First-principles data

β-In0.5Ga1.5O3/β-Al0.75In0.5Ga0.75O3, coherently strained to (001)-oriented β-In0.25Ga1.75O3 | a dielectric-dependent hybrid + spin-orbit coupling (remark: this method failed a lab check: barrier for holes) | Ev(β-In0.5Ga1.5O3) - Ev(β-Al0.75In0.5Ga0.75O3) 0.0213 eV
β-Al0.25In0.5Ga1.25O3/β-AlIn0.25Ga0.75O3 on β-Ga2O3(010) | a dielectric-dependent hybrid + spin-orbit coupling (remark: this method failed a lab check: barrier for holes) | Ev(β-Al0.25In0.5Ga1.25O3) - Ev(β-AlIn0.25Ga0.75O3) 0.189 eV
Al0.9375Ga0.0625N/In0.3125Al0.1875Ga0.5N on GaN(0001) | HSE06 + spin-orbit coupling (remark: this method failed a lab check: barrier for holes) | Ev(Al0.9375Ga0.0625N) - Ev(In0.3125Al0.1875Ga0.5N) -0.747 eV
GaSb/Hg0.1875Mg0.8125Se on GaSb(110) | HSE06 + spin-orbit coupling | Ev(GaSb) - Ev(Hg0.1875Mg0.8125Se) 1.90 eV | theoretical energy gap of GaSb 0.593 eV | theoretical energy gap of Hg0.1875Mg0.8125Se 2.25 eV
β-Al1.25Ga0.75O3/β-AlGaO3, coherently strained to (010)-oriented β-Ga2O3 | a dielectric-dependent hybrid + spin-orbit coupling (remark: this method failed a lab check: barrier for holes) | Ev(β-Al1.25Ga0.75O3) - Ev(β-AlGaO3) -0.0647 eV
β-Al0.25In0.25Ga1.5O3/β-Al0.5In0.5GaO3, coherently strained to (010)-oriented β-Al0.25In0.25Ga1.5O3 | a dielectric-dependent hybrid + spin-orbit coupling (remark: this method failed a lab check: barrier for holes) | Ev(β-Al0.25In0.25Ga1.5O3) - Ev(β-Al0.5In0.5GaO3) -0.179 eV
MgS0.125Se0.875/InP, coherently strained to (110)-oriented InP | HSE06 + spin-orbit coupling | Ev(MgS0.125Se0.875) - Ev(InP) -1.44 eV | theoretical energy gap of MgS0.125Se0.875 3.57 eV | theoretical energy gap of InP 1.38 eV
β-Ga2O3/β-Al0.5In0.25Ga1.25O3, coherently strained to (010)-oriented β-Ga2O3 | a dielectric-dependent hybrid + spin-orbit coupling (remark: this method failed a lab check: barrier for holes) | Ev(β-Ga2O3) - Ev(β-Al0.5In0.25Ga1.25O3) -0.0993 eV
Mg0.25Zn0.75O/Mg0.0625Cd0.0625Zn0.875O, coherently strained to (0001)-oriented GaN | HSE06 + spin-orbit coupling (remark: this method failed a lab check: barrier for holes) | Ev(Mg0.25Zn0.75O) - Ev(Mg0.0625Cd0.0625Zn0.875O) -0.163 eV
Zn0.5625Cd0.4375Se/In0.5Ga0.5As on InP(110) | HSE06 + spin-orbit coupling | Ev(Zn0.5625Cd0.4375Se) - Ev(In0.5Ga0.5As) -0.895 eV | theoretical energy gap of Zn0.5625Cd0.4375Se 1.76 eV | theoretical energy gap of In0.5Ga0.5As 0.644 eV
CaHfO3/AgNbO3, coherently strained to (001)-oriented GdScO3 | a dielectric-dependent hybrid + spin-orbit coupling | Ev(CaHfO3) - Ev(AgNbO3) -1.21 eV | theoretical energy gap of CaHfO3 6.71 eV | theoretical energy gap of AgNbO3 2.27 eV
GaN/In0.25Al0.3125Ga0.4375N, coherently strained to (10−10)-oriented GaN | HSE06 + spin-orbit coupling (remark: this method failed a lab check: barrier for holes) | Ev(GaN) - Ev(In0.25Al0.3125Ga0.4375N) 0.0721 eV
GaAs0.6875P0.3125/Hg0.1875Zn0.375Mg0.4375S, coherently strained to (110)-oriented Ge | HSE06 + spin-orbit coupling | Ev(GaAs0.6875P0.3125) - Ev(Hg0.1875Zn0.375Mg0.4375S) 1.56 eV | theoretical energy gap of GaAs0.6875P0.3125 1.51 eV | theoretical energy gap of Hg0.1875Zn0.375Mg0.4375S 2.83 eV
β-Ga2O3/β-AlGaO3 on β-Al0.5Ga1.5O3(010) | a dielectric-dependent hybrid + spin-orbit coupling (remark: this method failed a lab check: barrier for holes) | Ev(β-Ga2O3) - Ev(β-AlGaO3) -9.52e-05 eV
KTaO3/La0.5Bi0.5Ga0.75Sc0.25O3 on AgNbO3(001) | a dielectric-dependent hybrid + spin-orbit coupling | Ev(KTaO3) - Ev(La0.5Bi0.5Ga0.75Sc0.25O3) -0.743 eV | theoretical energy gap of KTaO3 3.83 eV | theoretical energy gap of La0.5Bi0.5Ga0.75Sc0.25O3 3.96 eV
Al0.125Ga0.875N/Al0.8125Ga0.1875N, coherently strained to (0001)-oriented Al0.125Ga0.875N | HSE06 + spin-orbit coupling (remark: this method failed a lab check: barrier for holes) | Ev(Al0.125Ga0.875N) - Ev(Al0.8125Ga0.1875N) 0.372 eV